{"compound": "freestanding (11-20)-oriented α-Ga2O3 (corundum structure, R-3c) film 3 cation layers thick", "system": "bare slab, Miller indices for a 5.0 × 5.0 × 13.4 Å cell", "method": "r2SCAN on r2SCAN+rVV10 geometries", "remark": "not checked against measurements", "energy of the crystal that it was cut from relative to the bulk β (C2/m) phase [meV per cation]": 28.6}